DFT results

With r2SCAN with half a core hole, we obtain for an O atom (neighbours Ga at 1.92 Å (which has 5 O), Zn at 1.98 Å (5 O), Zn at 2.02 Å (4 O), In at 2.24 Å (6 O)) in InGaZnO₄ with an amorphous structure (sample from quench run 7, no defects, structurally rearranged to lower energy, line broadening of 1 eV, absolute energy scale set by the measured peak of ZnO) (remark: such values missed their lab check; a learned potential made the glass) an onset of the O K-edge absorption (where the cross-section reaches 0.25 Mb) of 531.92 eV, a centroid of the O K-edge absorption (over 528 to 548 eV) of 539.04 eV, a peak energy of the O K-edge absorption (1st of 3 peaks) of 534.9 eV, a peak energy of the O K-edge absorption (2nd of 3 peaks) of 538.2 eV and a peak energy of the O K-edge absorption (3rd of 3 peaks) of 541.8 eV.